Simulation summary

HSE06 run on Na2LiInF6 (space group P21/c, No. 14) finished: computed electronic band gap = 7.68 eV
r2SCAN run on Hf2Ni2InBi (space group I-42d, No. 122) finished: average Bader charge of Hf = 1.56 e, average Bader charge of Ni = -1.16 e, average Bader charge of In = -0.27 e, average Bader charge of Bi = -0.54 e
r2SCAN+U run on SrMoF6 (space group P-1, No. 2) finished: me* = 40.00 mₑ
r2SCAN run on BaLa2Cu6 (space group P6/mmm) finished: elastic shear modulus = 16.3 GPa, Young's modulus E = 44.8 GPa, transverse contraction ratio = 0.38, density ρ = 6.76 g/cm^3, hydrostatic bulk modulus = 58.9 GPa, universal anisotropy index (5G_V/GR + KV/KR − 6) = 0.17
r2SCAN+rVV10 run on CsHgHfTe3 (space group P-1, No. 2) finished: average Bader charge of Cs = 0.78 e, average Bader charge of Hg = 0.02 e, average Bader charge of Hf = 1.87 e, average Bader charge of Te = -0.89 e
r2SCAN+U+rVV10 run on LiTlMn2Cl6 (space group C2/c, No. 15) finished: E_hull = 102 meV per atom, density ρ = 3.25 g/cm^3, formation energy with SOC = -1.524 eV/atom
r2SCAN run on Pr3Si2 (space group P4/mbm, No. 127) finished: Fermi-level density of states = 0.70 per eV per atom
r2SCAN+rVV10 run on K2NaIrCl6 (space group I4/m) finished: cohesive energy including spin-orbit coupling = 3.42 eV/atom
r2SCAN+rVV10 run on Ti2PS10 (space group P21212, No. 18) finished: volume per atom = 23.9 Å^3/atom
r2SCAN+rVV10 run on C14H19N7 (space group P-1) finished: E(VB) − E(VB−1) = 0.00 eV
r2SCAN+rVV10 run on Cs2CdBr2F2 (space group I4/mmm, No. 139) finished: average volume of cesium atoms by Bader partitioning = 33.2 Å3, average volume of cadmium atoms by Bader partitioning = 15.9 Å3, average volume of bromine atoms by Bader partitioning = 39.1 Å3, average volume of fluorine atoms by Bader partitioning = 15.2 Å3
r2SCAN run on Sc6MoAs2 (space group P-62m, No. 189) finished: E_f = -0.74 eV/atom